tetragonal MgFeRh$_{4}$Al$_{2}$ (space group P4/mmm, #123)
functional: r²SCAN
EFG tensor eigenvalue V$_{zz}$ for Rh: 0.33 ×10²¹ V/m²
η$_{Q}$(Rh): 0.98